Task: estimate the r²SCAN result for a regular Si-O bond near the boundary between an amorphous SiO<sub>2</sub> layer and its amorphous InGaZnO<sub>4</sub> underlayer (model 2) (2.1 Å into the amorphous SiO2 from interface 1, total charge 0, reaction: Si-O + HCl → Si-Cl + H-O) (remark: one path at one site in one model; may include a change elsewhere in the stack; only H's modes are counted, with one too many at the saddle; not checked against measurements).
Answer: zero-point correction to the forward barrier (with hydrogen) 0.058 eV, zero-point correction to the forward barrier (with deuterium) 0.041 eV, zero-point correction to the reverse barrier (with hydrogen) -0.023 eV, zero-point correction to the reverse barrier (with deuterium) -0.016 eV, zero-point correction to the reaction energy (with hydrogen) 0.081 eV and zero-point correction to the reaction energy (with deuterium) 0.057 eV

Task: estimate the rev-vdW-DF2//r2SCAN+rVV10 result for the reaction Si(nBu)(OH)3 → C4H11O3Si* + H* (by O-H scission; Si(nBu)(OH)3 = butyltrihydroxysilane) on clean copper (111) surface (supercell area of 0.88 nm²) (remark: not checked against measurements).
Answer: reaction energy (from the separated reactants to the adsorbed products) -0.89 eV

Q: What does r2SCAN with a full core hole give for an O atom (neighbours Zn at 2.05 Å (which has 4 O), In at 2.14 Å (5 O), In at 2.17 Å (6 O), In at 2.27 Å (5 O); 2.54 Å from the defect) at an O vacancy (charge 0; the missing O was bonded to 3 In and 1 Zn; nearest metals In at 1.7 Å, In at 2.1 Å, Zn at 2.4 Å, In at 2.7 Å and Zn at 3.1 Å) in amorphous InGaZnO_x (In/Ga/Zn molar ratio 4/2/3) (1 eV smearing, energy calibration from the experimental ZnO peak position) (remark: not checked against measurements; a learned potential made the glass; it may ionize in a larger cell)?
A: The peak cross-section of the O K-edge absorption (1st of 3 peaks) is 1.06 Mb, the peak cross-section of the O K-edge absorption (2nd of 3 peaks) is 0.61 Mb and the peak cross-section of the O K-edge absorption (3rd of 3 peaks) is 0.59 Mb.

Q: What does LC-ωPBE-D3(BJ)/SMD//B3LYP-D4 with no outer waters give for the aqueous conversion of [Ni(C4H5NO4)(H2O)3] (octahedral, triplet, ligand bound by 1 amine N and 2 carboxyl O) to [Ni(C4H5NO4)(H2O)4] (octahedral, triplet, ligand bound by 1 amine N and 1 carboxyl O) (balanced by liquid water; ligand, in any protonation state: iminodiacetate) (remark: not checked against measurements)?
A: The standard Gibbs energy change at 25 °C is 39.1 kJ/mol.

Q: What does HSE06-D3(BJ)//r2SCAN+rVV10 give for the etch step *NH + HF(g) → F (on 1 Al) + *NH-H (HF splitting its H-F bond) on AlN(10-10) with each surface Al terminated by one F and each surface N by one H (in-plane cell area of 0.93 nm²)?
A: The calculated gap of the thin slab with its surface states (before the step) is 6.05 eV, the highest occupied level of the slab (before the step, relative to vacuum) is -9.18 eV, the lowest unoccupied level of the slab (before the step, relative to vacuum) is -3.14 eV and the calculated gap of the thin slab with its surface states (at the transition state) is 6.05 eV.

Task: estimate the PBE0-D3(BJ)//ωB97X-D3(BJ) result for the gas-phase ion-pair formation e⁻ + P(vinyl)2 → P(vinyl)⁻ (rearranged) + C2H3⁺ + e⁻ (remark: not checked against measurements).
Answer: thermochemical threshold energy at 0 K 11.15 eV

Q: What does r2SCAN on HSE06 geometries give for Ti at an interstitial site (Ti<sub>i</sub>) in 4H-SiC (space group P6<sub>3</sub>mc) (4H polytype, charge 0, spin 1, about Cs symmetry, nucleus: C with 4 Si at 1.83 to 1.98 Å and 1 Ti at 2.13 Å, 2.13 Å from the atom with the most spin) (remark: the ground state is unsure)?
A: The net spin on the atom (in its Voronoi cell) is 0.121 electrons.

Q: What does scalar-relativistic r2SCAN give for a two-atom system of uncharged S and Pd in free space (unrestricted formalism, lowest electronic state obtained) (remark: spin-contaminated, so the true ground state's may differ)?
A: The net number of unpaired spins (0.3 Å apart) is 2.

Task: estimate the HSE06 result for missing O atom near the interface of amorphous Al<sub>2</sub>O<sub>3</sub> with amorphous SiO<sub>2</sub> (d = 4.4 Å from interface 1 into a-Al<sub>2</sub>O<sub>3</sub>, local coordination 3 × Al) (remark: one site in one model).
Answer: net spin moment (charge state +2) 0.00 μB and shortest distance across the vacancy, Al-Al (charge state +2) 2.86 Å

Task: estimate the PBEsol result for C interstitial at the Σ3 (111)[1-10] symmetric tilt grain boundary in CsCl-type RuAl (Γ = 1/0.62 atoms/nm²) (remark: not checked against measurements; the fracture surfaces are metastable).
Answer: Rice-Wang change in the work of separation per solute atom (negative if embrittling) (solute at its most stable site on either fracture surface) -2.19 eV

Q: What does optB88-vdW//rev-vdW-DF2 give for dissociation of adsorbed SiCl<sub>3</sub>N(CH<sub>3</sub>)<sub>2</sub> into SiCl<sub>2</sub>N(CH<sub>3</sub>)<sub>2</sub>* and Cl* on Si-terminated t-WSi<sub>2</sub>(112) (tetragonal) (remark: not checked against measurements)?
A: The reaction energy (each species adsorbed separately) is -1.42 eV.

Q: What does r2SCAN + defect scattering theory give for Ru on Rh's site in RhAl (space group Pm-3m) (remark: not checked against measurements)?
A: The residual resistivity in the dilute limit is 1.02 μΩ cm per at.%.

Q: What does rev-vdW-DF2 give for the reaction Al(CH3CH(CH3)O)(CH3)* → Al(CH3CH(CH3)O)* + CH3* on Al-terminated γ-TiAl(110)?
A: The Al-C distance in the transition state (breaking bond) is 2.50 Å, the magnitude of the transition state's imaginary frequency (rigid slab) is 60 cm-1, the net Bader charge on the adsorbate in the transition state is -0.79 e and the zero-point correction to the forward barrier is -0.03 eV.

Task: estimate the HSE06 (partly with r2SCAN force constants) + T-matrix and Boltzmann transport result for boron at the zinc position in zincite (ZnO) (direction-averaged, defect charge +1, carrier-phonon scattering not included) (remark: the same calculation in r2SCAN missed its lab check on dopants that give free carriers; the defect's scattering is probably a little low).
Answer: lattice thermal conductivity at 300 K (1e17 defects/cm³) 54.1 W/(m K), lattice thermal conductivity at 300 K (1e18 defects/cm³) 53.9 W/(m K), lattice thermal conductivity at 300 K (1e19 defects/cm³) 52.0 W/(m K), lattice thermal conductivity at 300 K (1e20 defects/cm³) 40.2 W/(m K) and lattice thermal conductivity at 300 K (1e21 defects/cm³) 17.7 W/(m K)

Task: estimate the r2SCAN+rVV10 result for a 3-atom Rh cluster on bare β-Si3N4(0001) (unreacted with the surface) (remark: this method missed its lab check; an atom lies within the surface; the surface is metastable, as it has a lower form).
Answer: energy of the heaped or upright form less the flat-lying form 1.83 eV

Task: estimate the binary-encounter-Bethe (BEB) theory on Hartree-Fock orbitals with an ωB97M-V threshold result for gaseous In(OH)3 (name: trihydroxoindium) (remark: not checked against measurements).
Answer: total electron-impact ionization cross section at 100 eV 9.58 Å², total electron-impact ionization cross section at 200 eV 8.35 Å², total electron-impact ionization cross section at 500 eV 5.33 Å² and total electron-impact ionization cross section at 1000 eV 3.36 Å²

Task: estimate the RPA@PBEsol//r2SCAN+rVV10 result for TiCl<sub>4</sub>* on bixbyite Y<sub>2</sub>O<sub>3</sub>(111) fluorinated with 3.1 bridging F per nm² (molecular adsorption, coverage 0.52 nm⁻²) (remark: not checked against measurements; partly dissociated, with a bond stretched by over 18%; a bond of the surface opens).
Answer: adsorption energy (negative if bound) -2.58 eV

Task: estimate the DD-RSH-CAM result for B at an interstitial site (B<sub>i</sub>) in orthorhombic HfZrO<sub>4</sub> (space group Cmmm) (remark: a lower state may be missing; this method missed its lab check).
Answer: transition level above valence band (+3/-3) 5.46 eV and transition level below conduction band (+3/-3) 1.00 eV

Q: What does r2SCAN-D4/SMD//B3LYP-D4 give for Si–N bond cleavage in SiF<sub>3</sub>-NHSiH<sub>3</sub> (a silicon nitride cluster model) by HF<sub>2</sub>⁻ with NH<sub>4</sub>⁺ in aqueous solution (with 3 extra water molecules treated explicitly, 1 mol L⁻¹ preassembled etchant, via an associative pathway) (remark: this method missed its lab check; rough, as its top isn't a saddle; ωB97M-V's Si-N barriers are far below those from measured etch rates)?
A: The Gibbs energy barrier at 25 °C (largest rise from the reactants or any minimum reached first) is 33.1 kJ/mol and the log10 of the Eyring rate per bond in s⁻¹ (25 °C, 1 mol/L of preassociated etchant) is 7.0.

Q: What does r²SCAN give for an O atom (bonded to 2 In and 1 Ga; 3.49 Å from the defect) at interstitial H (charge -1; as H on metal; nearest metals In at 1.7 Å, Zn at 2.3 Å, Ga at 3.0 Å, In at 3.4 Å and In at 3.4 Å) in amorphous In-Ga-Zn oxide (In:Ga:Zn = 2:1:1) (remark: not checked against measurements; a learned potential made the glass; usually not the lowest form at this charge; without the cell's charged background, about 0.2 eV higher per unit of positive charge; with the core hole its sign may differ)?
A: The initial-state O 1s binding-energy shift (relative to its element's mean in the defect-free film) is -0.16 eV and the initial-state O 1s binding-energy shift (relative to the same atom without the defect) is 0.00 eV.

Q: What does PBEsol give for tetragonal P42/nmc ZrO<sub>2</sub> with Ce substituting 12.5% of the cations (in-plane lattice fixed to the polar phase's (111) plane at +2% biaxial strain, most stable orientation of this phase, one Zr<sub>28</sub>Ce<sub>4</sub>O<sub>64</sub> special quasirandom structure) (remark: not checked against measurements; the tetragonal cell is distorted, and is tetragonal only on average)?
A: The shortest edge of the pseudocubic cell is 5.146 Å, the middle edge of the pseudocubic cell is 5.153 Å and the longest edge of the pseudocubic cell is 5.276 Å.

Task: estimate the LAK result for beta-LuAlB<sub>4</sub> (r2SCAN-relaxed structure, c < a < b).
Answer: ballistic conductance per area (across the (001) plane) 0.498 ×10¹⁵ S/m², ballistic conductance per area (across the (100) plane) 0.268 ×10¹⁵ S/m², ballistic conductance per area (across the (010) plane) 0.222 ×10¹⁵ S/m², ballistic conductance per area (across the (110) plane) 0.267 ×10¹⁵ S/m², ballistic conductance per area (across the (101) plane) 0.464 ×10¹⁵ S/m² and ballistic conductance per area (across the (011) plane) 0.473 ×10¹⁵ S/m²

Task: estimate the HISS + one-dimensional multiphonon theory with HSE06 coupling result for substitutional Re (Re<sub>Si</sub>) in c-Si (total magnetic moment 1 μB for q = 0 and 0 μB for q = -1) (remark: other routes probably dominate; such values missed their lab check badly, and real capture can be far faster).
Answer: direct multiphonon capture cross-section at 300 K (electron capture at charge 0) 3.5e-24 cm²

Task: estimate the transition-state theory on HSE06-D3(BJ)//r2SCAN+rVV10 result for the reaction NH2* + H* → NH3(g) (recombinative desorption) at two neighbouring top atoms (Ga-NH2 and Ga-H) on GaN(0001) with co-adsorbed H on surrounding sites (θ_H = 0.75 ML, cell area 1.05 nm²) (remark: r2SCAN+rVV10 missed its lab check on barriers; the products lie above the transition state; the surface rearranged as it relaxed).
Answer: log10 of the rate constant of crossing the barrier in s⁻¹ (700 °C) 5.3, log10 of the rate constant of crossing the barrier in s⁻¹ (900 °C) 6.8 and log10 of the rate constant of crossing the barrier in s⁻¹ (1100 °C) 7.8